{"formula": "GdRu2", "sg": "Fd-3m", "case": "in the unit cell of GdFe2", "xc": "DFT (PBEsol)", "remark": "without LO-TO splitting", "highest zone-center phonon [cm⁻¹]": 364}